DFT results

1. cubic strontium chromite, non-spin-polarized: r2SCAN modulus of elasticity in shear 112 GPa, Young's modulus 286 GPa
2. MgBH3 [Pnma]: r2SCAN modulus of elasticity in shear 26 GPa, Young's modulus 65 GPa
3. 2H-MoS2 [P63/mmc]: r²SCAN+rVV10 modulus of elasticity in shear 40 GPa, Young's modulus 97 GPa [observed: Young's modulus = 330 GPa (suspended thin sheets, average)]
4. LuTaRu₄Sn₂ [I4₁/amd]: r2SCAN modulus of elasticity in shear 115 GPa, Young's modulus 292 GPa
5. ordered NiSb₀.₂₅As₀.₇₅ [P2₁/m]: r2SCAN modulus of elasticity in shear 51 GPa, Young's modulus 137 GPa
6. CrTiTaS₂ [I4mm]: r2SCAN modulus of elasticity in shear 47 GPa, Young's modulus 114 GPa
7. CuSCN [P63mc]: r2SCAN modulus of elasticity in shear 16 GPa, Young's modulus 45 GPa
8. aluminium nitride (AlN) [P6₃/mmc]: r2SCAN modulus of elasticity in shear 200 GPa, Young's modulus 480 GPa [observed: AlN (P63mc): shear modulus = 130 GPa, Young's modulus = 340 GPa (ceramic, 98% AlN)]
9. iron(III) titanate (Fe₂TiO₅) [C2/m]: r²SCAN+U modulus of elasticity in shear 40 GPa, Young's modulus 106 GPa
10. AuAl [I4₁/amd]: r2SCAN modulus of elasticity in shear 39 GPa, Young's modulus 105 GPa
11. CsBaBi [P4/nmm]: r²SCAN+rVV10 modulus of elasticity in shear 5 GPa, Young's modulus 13.2 GPa
12. calcium pyroantimonate (Ca₂Sb₂O₇) [P3₁21]: r2SCAN modulus of elasticity in shear 93 GPa, Young's modulus 233 GPa